Simulation summary

tetragonal RbKTiCl6 [#82], on the lattice of RbKZrCl6 by r2SCAN meta-GGA → average nearest-neighbor distance 2.593 Å, average distance from the Ti site to its 6 nearest neighbors 2.356 Å
rhombohedral LaFI2 [#160] by vdW-DF3-opt1 → direction-averaged hole mass m_h (harmonic mean) 0.733 mₑ
cubic HfWMn4 [#216], +3% uniaxial strain along [111] by OFR2 (remark: doubtful: the average over energy may be far from the value at the Fermi level itself, and can even change the other way) → N(E) within ~0.2 eV of E_F 1.571 states/eV per atom
GdSH [P4/nmm] by HSE06 hybrid DFT → highest spin moment of any atom 6.864 μB
tetragonal MgTaRu2 [#123] by GGA-PBEsol (remark: doubtful) → real part of the complex refractive index at 589 nm 4.443, extinction coefficient at 193 nm 2.637
trigonal InSeI [#156], on the lattice of InSeBr by MS2 → direction-averaged hole mass m_h (harmonic mean) 0.671 mₑ
trigonal CdHgSeTe [#156] by Stillinger-Weber (force field) → wavenumber of the lowest-lying optical phonon at the Brillouin zone centre (negative if imaginary) 23.16 cm⁻¹
rhombohedral GeBi2Te4 [#166], -3.6% uniaxial strain along [11-20] by DFT-LDA → total energy per atom referenced to zero strain 8.461 meV atom⁻¹, σ_uniaxial (tensile > 0) -2.447 GPa